Calculated properties

Compound; Symmetry; System; Theory; Remark; Result
cubic Ba2P(0 0 1); No. 227; 13.1 Å film; r2SCAN+D3(BJ)-ATM+SOC; -; surface energy σ 0.37 J m⁻²
BiIn2SbTe6; Cm; neutral Te-on-In antisite (site 2 of 2), 30-atom cell, from the pure elements; HSE06+D3(BJ); doubtful: it includes the strain energy of another functional's geometry; formation energy E_f 1.56 eV
SSc2Si; -; film with its surfaces parallel to the (11-20) planes, about 7 Å thick ({110} on the underlying cubic axes), with In for the outermost Sc; HSEsol+SOC; doubtful; vacuum work function 4.17 eV
monoclinic Al2As2In3N3; No. 8; -; r²SCAN; -; mean density of states in a window of roughly ±0.4 eV centred on E_F 0.046 states/eV per atom
TaNb5As2P4; Cm; neutral Ta-on-Nb antisite (site 4 of 5), 36-atom cell; SG4; -; mean density of states in a window of roughly ±0.4 eV centred on E_F 0.245 states/eV per atom
monoclinic Al3GaN3P; No. 8; substitutional silicon impurity at the gallium site (SiGa), 1 in 4; r²SCAN; -; "unit-cell edge length a 12.19 angstrom; unit cell dimension b 3.307 angstrom; lattice constant c 5.732 angstrom; average of the 4 shortest interatomic distances from the doping site 1.862 angstrom; volume change per atom -0.254 %"
SiTe2; -; sheet; TPSS; -; CBM depth below vacuum 3.58 eV
TaWS2Te2; P3m1; -; r2SCAN+D3(BJ); doubtful: the average over energy may be far from the value at the Fermi level itself, and can even change the other way; mean density of states in a window of roughly ±0.4 eV centred on E_F 0.474 states/eV per atom
Ti6C5; C2/m; -; GGA-PBEsol; -; heat of formation -0.94 eV/atom
cubic CoIn4; No. 221; -; LAK; -; heat of formation 0.12 eV/atom
tetragonal NbRh; No. 123; -; HSE; -; mean density of states in a window of roughly ±0.4 eV centred on E_F 0.686 states/eV per atom
tetragonal FePd3; No. 139; -; PET-OMat-S (machine-learned potential); -; "elastic stiffness c44 91.25 GPa; Hill-averaged Poisson ratio 0.316; longitudinal acoustic velocity (polycrystalline average) 4.507 km s⁻¹; transverse acoustic velocity v_T in polycrystalline form 2.337 km s⁻¹; elastic-constant Debye temperature T_D 317.9 K"
monoclinic AsCu2In8Li2P3S8; No. 6; -; r²SCAN; -; computed band gap 0.47 eV
rhombohedral ordered Cd0.4Zn0.6S0.4Te0.6(11-20); No. 160; 8.4 Å film; HISS; -; computed minimum direct band gap 2.725 eV
ordered In0.75Ga0.25Te0.125Se0.875; -; substitutional cadmium impurity at the indium site (CdIn) (site 3 of 6) in a sheet, 1 in 12; r²SCAN; -; ionisation energy 5.92 eV
cubic Mn4RuW; No. 216; substitutional molybdenum impurity at the tungsten site (MoW), 1 in 4; MS1; doubtful: it includes the strain energy of another functional's geometry; substitutional energy 0.06 eV
BaAg2Sn2; I4/mmm; (100) surface, 7.2 Å film; MS-B86bl; doubtful: it includes the strain energy of another functional's geometry; surface energy σ 0.69 J m⁻²
half-Heusler MgPdSb; -; -; WC; -; mean density of states in a window of roughly ±0.4 eV centred on E_F 0.403 states/eV per atom
tetragonal AgPtY2(1 1 0); No. 123; 9.9 Å film; PET-OMAD-S (machine-learned potential); -; surface energy σ 0.94 J m⁻²
trigonal C4NbTa4V3; No. 156; neutral carbon vacancy defect (Va_{C}) (next to 3 Nb and 3 Ta), 48-atom cell; r²SCAN; -; "mean outward NN displacement Δr around the defect 0.015 angstrom; largest atomic shift in the host crystal 0.019 angstrom"
monoclinic Ba6NPd; No. 12; neutral hydrogen interstitial defect (H_{i}), 32-atom cell, from the pure elements; r²SCAN; -; formation energy E_f -0.80 eV
orthorhombic ordered Hf0.5Zr0.5Si; No. 38; -; r²SCAN; -; "unit-cell edge length a 3.740 angstrom; unit cell dimension b 3.733 angstrom; lattice constant c 9.865 angstrom"
BiF6Fr2; -; film with its surfaces parallel to the (10-11) planes, about 8 Å thick (on the ordered crystal's own axes); r2SCAN-L; -; mean density of states in a window of roughly ±0.2 eV centred on E_F 0.573 states/eV per atom
triclinic HgPb3Sn2Te6; No. 2; substitutional bismuth impurity at the tellurium site (BiTe) (next to 3 Pb and 3 Sn), 1 in 18; LDA; -; mean density of states in a window of roughly ±0.4 eV centred on E_F 0.300 states/eV per atom